Ti3P (space group P42/n), (001) surface, ending in Ti over Ti and TiP by r2SCAN => outward shift δz of outer Ti atoms with respect to mid-slab -0.07 angstrom
monoclinic C$_{12}$H$_{16}$CuN$_4$O$_4$(0 1 1) surface (space group P2$_1$/c, no. 14), terminated by H over 4 H (out of CH$_4$), C (out of CH$_4$) and C$_2$H by r2SCAN+rVV10 => outward shift δz of outer H atoms with respect to mid-slab -0.16 angstrom
trigonal MnFeGe(0001) surface (space group P$\bar{3}$m1, no. 164), terminated by half a plane of Mn over Ge by r2SCAN => outward shift δz of outer Mn atoms with respect to mid-slab -0.20 angstrom
rhombohedral BaPt$_3$(10$\bar{1}$4) surface (space group R$\bar{3}$m, no. 166), terminated by Pt over BaPt by r2SCAN => outward shift δz of outer Pt atoms with respect to mid-slab -0.34 angstrom